DFT results

Q: What does PW91 give for a F atom occupying a N lattice site (next to 1 Nb and 5 Zr) in Zr3NbN4 (Cmmm) (on 1 of 16 sublattice sites) (remark: doubtful: it includes the strain energy of another functional's geometry)?
A: The substitution energy E_sub is 0.54 eV.

Q: What does r²SCAN give for a Nb atom occupying a Zr lattice site in C15 ZrZn2 (on 1 of 8 sublattice sites)?
A: The substitution energy E_sub is 0.47 eV.

Q: What does GGA-PBE give for a Zn atom occupying an Al lattice site in C16 Al2Cu (on 1 of 16 sublattice sites)?
A: The substitution energy E_sub is 0.34 eV.

Q: What does LAK give for a vanadium atom occupying a W lattice site in ordered W0.5Mo0.5S2 (P-6m2) (on 1 of 4 sublattice sites) (remark: doubtful: it includes the strain energy of another functional's geometry)?
A: The substitution energy E_sub is -0.16 eV.